First-principles data

diamond-cubic Ge (Fd-3m), P on Ge's site next to a vacancy of Ge, at the measured lattice, charge -3 by r2SCAN (remark: such values missed their lab check; one k-point can split like atoms by about 0.3 eV) → Ge 2p XPS binding energy shift from the pristine host (initial-state approximation, one atom 2.5 Å away from the defect center) -0.99 eV, Ge 2p ΔBE (initial state, defective minus perfect crystal, 2-atom average at 2.6 Å from the defect center) -1.12 eV, Ge 2p ΔBE (initial state, defective minus perfect crystal, 3-atom average at 3.0 Å from the defect center) -0.26 eV, Ge 2p ΔBE (initial state, defective minus perfect crystal, 4-atom average at 4.0 Å from the defect center) -0.71 eV, Ge 2p ΔBE (initial state, defective minus perfect crystal, 2-atom average at 4.1 Å from the defect center) -0.74 eV, Ge 2p ΔBE (initial state, defective minus perfect crystal, 3-atom average at 4.9 Å from the defect center) -0.74 eV